BEEF-vdW predicts that rhombohedral ordered Mg$_{0.75}$Zn$_{0.25}$Se in R$\bar{3}$m has a calculated smallest direct gap of 1.260 eV.